First-principles data

| Compound | Symmetry | Method | Remark | Calculated band gap Eg [eV] |
|---|---|---|---|---|
| Ho2S2Se | C2/c | HSE06 | 4f levels left out | 3.10 |
| Be8Mg8P32PbSn15 | I-4 | r2SCANh | - | 1.52 |